DFT results

zinc blende Al0.67Sc0.33N doped with 12.5% Gd on the cation sites, stress-free, one quasi-random Al26Sc16Gd6N48 cell
functional: r2SCAN+rVV10
mean Al charge state from Bader partitioning, positive for electron loss: 2.48 e
mean Sc charge state from Bader partitioning, positive for electron loss: 1.86 e
mean Gd charge state from Bader partitioning, positive for electron loss: 1.83 e
mean N charge state from Bader partitioning, positive for electron loss: -2.19 e